Simulation summary

L12 Cu$_3$Pd (Pm$\bar{3}$m, cubic) by LAK → N(E) within ~0.2 eV of E$_F$ 0.355 states/eV per atom, average electron speed at the Fermi level 7.537 10⁵ m/s
MnRhZr$_2$ (P4/mmm, tetragonal) by MACE-MPA-0 (machine-learned potential) → mean atomic volume 16.9 Å³/atom
HfTiZnIn (P4mm) by PBEsol+DMFT → maximum PM-phase persistent d-shell moment 0.526 Bohr magnetons, maximum equal-time d-shell moment 1.756 Bohr magnetons, quasiparticle mass renormalisation 1.331
YIn2SbTe6 (Pm) by r2SCAN → effective mass of electrons 0.50 m0
ZrTiSnS6 (P3m1) by HSE06+D3(BJ) → effective mass of electrons 0.69 m0
Hf$_3$O$_8$Sn (P2, monoclinic) by PBEsol → highest zone-center phonon frequency of the computed cell 756.5 cm-1, mixing enthalpy with respect to Pbcn SnO$_2$ and Pbcn HfO$_2$ 9.443 meV/atom
ordered Mg$_{0.5}$Cd$_{0.25}$Zn$_{0.25}$Se (P3m1, trigonal) by PBEsol+D3(BJ) → mean atomic volume 25.4 Å³/atom
Ga$_2$SSi (I$\bar{4}$2d, tetragonal), +2% uniaxial strain along [100], other dimensions held by r2SCAN (remark: without LO-TO splitting) → highest phonon wavenumber at q = 0 (without LO–TO splitting) 404 cm-1
In$_2$S$_2$Te (Immm, orthorhombic), on the lattice of Lu2S2Te by r2SCAN → calculated band gap 0.15 eV
AuGaMn (P6$_3$/mmc, hexagonal) by PBEsol → mean atomic volume 15.2 Å³/atom
Ti2AlCu (P4/mmm) by PBEsol → mean atomic volume 14.6 Å³/atom
C$_5$Si$_2$Ta$_2$V (P3m1, trigonal) by PET-MAD-S 1.6 (machine-learned potential) → lowest optical phonon frequency at Γ (imaginary shown as negative) 70.60 cm-1
Mn$_3$Mo$_2$Si (R$\bar{3}$m, rhombohedral) by SevenNet-l3i5 (machine-learned potential) → mean atomic volume 12.7 Å³/atom
chalcopyrite magnesium germanium arsenide by PBEsol → lowest optical phonon frequency at Γ (imaginary shown as negative) 62.80 cm-1
niobium monoselenide (NbSe) (P6$_3$/mmc, hexagonal) by PET-MAD-S 1.6 (machine-learned potential) (remark: without LO-TO splitting) → highest phonon wavenumber at q = 0 (without LO–TO splitting) 241 cm-1
FePdPtTa (I$\bar{4}$m2, tetragonal) by PET-OMat-S (machine-learned potential) → bulk elastic modulus 140 GPa